Calculated properties

At the r²SCAN+rVV10 level, rock-salt SnTe [Fm-3m] shows a width of the hyperbolic range of photon energy of 0.00 eV, a chroma C* of 7, a lightness L* of 89, a redness a* of 7, a yellowness b* of 0.0 and a share of sunlight that a flat surface absorbs of 30 %. At the r²SCAN+rVV10 level, Tl2CdTaS2 [R3m] shows a width of the hyperbolic range of photon energy of 0.65 eV, a chroma C* of 8, a lightness L* of 82, a redness a* of -2, a yellowness b* of 7 and a least plasma energy over polarisations of 3.14 eV. According to r²SCAN, cubic Ga2Co [Fm-3m] has a width of the hyperbolic range of photon energy of 0.00 eV, a chroma C* of 6, a lightness L* of 77, a redness a* of 4, a yellowness b* of 4 and a least plasma energy over polarisations of 6.23 eV. At the r²SCAN+rVV10 level, tetragonal Hf3CaS6 [I41/amd] shows a width of the hyperbolic range of photon energy of 0.00 eV, a chroma C* of 17, a lightness L* of 45, a redness a* of -1, a yellowness b* of -17 and a least plasma energy over polarisations of 2.52 eV. According to r²SCAN, hexagonal Ru3W [P-6m2] has a width of the hyperbolic range of photon energy of 0.00 eV, a chroma C* of 4, a lightness L* of 86, a redness a* of 1, a yellowness b* of -4 and a least plasma energy over polarisations of 6.46 eV. According to r²SCAN, tetragonal InCd [I41md] has a width of the hyperbolic range of photon energy of 0.00 eV, a chroma C* of 1, a lightness L* of 94, a redness a* of -1, a yellowness b* of 0.0 and a least plasma energy over polarisations of 7.09 eV. According to r²SCAN, orthorhombic Pt4La3Li4 [Immm] has a width of the hyperbolic range of photon energy of 0.00 eV, a chroma C* of 13, a lightness L* of 68, a redness a* of 13, a yellowness b* of 0.0 and a least plasma energy over polarisations of 2.82 eV. According to r²SCAN, tetragonal Ag3Mg4 [I4/mmm] has a width of the hyperbolic range of photon energy of 0.00 eV, a chroma C* of 4, a lightness L* of 92, a redness a* of -3, a yellowness b* of 3 and a least plasma energy over polarisations of 7.67 eV. At the r²SCAN+rVV10 level, γ'-MoC [P63/mmc] shows a width of the hyperbolic range of photon energy of 0.00 eV, a chroma C* of 2, a lightness L* of 82, a redness a* of -1, a yellowness b* of 1 and a least plasma energy over polarisations of 5.01 eV. At the r²SCAN level, orthorhombic Pt2LaSr7 [Cmmm] shows a width of the hyperbolic range of photon energy of 0.00 eV, a chroma C* of 18, a lightness L* of 84, a redness a* of -3, a yellowness b* of 17 and a least plasma energy over polarisations of 2.29 eV. At the r²SCAN level, MgCu5Cd4 [P4/mmm] shows a width of the hyperbolic range of photon energy of 0.00 eV, a chroma C* of 10, a lightness L* of 78, a redness a* of 10, a yellowness b* of -1 and a least plasma energy over polarisations of 8.23 eV. At the r²SCAN level, orthorhombic Co2C [Pnnm] shows a width of the hyperbolic range of photon energy of 0.00 eV, a chroma C* of 2, a lightness L* of 76, a redness a* of -1, a yellowness b* of 2 and a least plasma energy over polarisations of 1.95 eV.